First-principles data

Within DFT (PBEsol), intermetallic MnRu2RhGa2 (C2/m) (remark: not the ground state) is found to have a magnetization M of 0.47 μB per atom.